Ti(NMe2)4 adsorbed on bare GaN(10-10), coverage 1.01 per nm², intact by HSE06-D3//r²SCAN+rVV10 (remark: not checked against measurements; partly dissociated, with a bond stretched by over 18%) → E_ads (negative for stable adsorption) -4.29 eV
SiH4 adsorbed on Si-terminated CoSi2(111) precovered with 2.7 Me-amd per nm², 1.49 nm² cell, Me-amd: N,N'-dimethylacetamidinate by rev-vdW-DF2 (remark: this method missed its lab check on clean surfaces; the layer rearranges into a lower form than its reference; the layer has a lower arrangement that the search missed) → adsorption energy (negative values indicate binding) -0.42 eV
I-precovered Ir(111) (5.8 I per nm²) with adsorbed HI, supercell area of 1.03 nm² by r²SCAN+rVV10//rev-vdW-DF2 (remark: the same calculation in rev-vdW-DF2 missed its lab check on clean surfaces) → adsorption energy (negative values indicate binding) -0.91 eV
F-precovered Rh(111) (11.9 F per nm²) with adsorbed N2H4, supercell area of 1.01 nm² by rev-vdW-DF2 (remark: this method missed its lab check on clean surfaces) → adsorption energy (negative values indicate binding) -3.26 eV, E_ads − E_ads(clean surface), positive if weaker -1.69 eV